ZrPtSi (F-43m) | r²SCAN | magnetic moment per atom 0.00 μB per atom
Ac2RuIn (Pmmn) | r2SCAN+rVV10 | magnetic moment per atom 0.00 μB per atom
Ta3Si (P42/n) | r²SCAN | magnetic moment per atom 0.00 μB per atom
orthorhombic YSn₂ (Cmcm, No. 63) | PBE | magnetic moment per atom 0.00 μB per atom
ThSe (Pm-3m) | r²SCAN | magnetic moment per atom 0.00 μB per atom
cubic AgIn₅S₈ (F-43m, No. 216) | r2SCAN+rVV10 | magnetic moment per atom 0.00 μB per atom
rhombohedral NdOF | r²SCAN (remark: 4f moments left out) | magnetic moment per atom 0.00 μB per atom
rhombohedral TmBiS₃ (R-3, No. 148) | r²SCAN (remark: 4f moments left out) | magnetic moment per atom 0.00 μB per atom